DFT results

[Ga(C5H5N)(H2O)5]³⁺(aq), octahedral, singlet, ligand bound by 1 ring N; ligand, in any protonation state: pyridine; ωB97M-V/SMD//B3LYP-D4 with no outer waters; Wiberg index of the bond between gallium and the ligand's endocyclic nitrogen 0.48; lowest Ga–OH2 Wiberg bond index 0.39; max. WBI(Ga–OH2) 0.40
[Ga(C3H4N2)(H2O)5]³⁺(aq), octahedral, singlet, ligand bound by 1 ring N, protonated at ring N; ligand, in any protonation state: imidazole; ωB97M-V/SMD//B3LYP-D4 with no outer waters; Wiberg index of the bond between gallium and the ligand's endocyclic nitrogen 0.51; Ga–OH2 Wiberg bond index 0.39
aqueous [Ga(C2H3N3)2(H2O)4]³⁺, octahedral, singlet, ligand bound by 2 ring N, protonated at ring N ×2; ligand, in any protonation state: 1,2,4-triazole; ωB97M-V/SMD//B3LYP-D4 with no outer waters; Wiberg index of the bond between gallium and the ligand's endocyclic nitrogen 0.46; lowest Ga–OH2 Wiberg bond index 0.38; max. WBI(Ga–OH2) 0.40